With HSE06 hybrid DFT, we obtain for Mn4FeNi5 [P4/mmm] (remark: doubtful: it includes the strain energy of another functional's geometry) a ΔH_f of -0.33 eV per atom.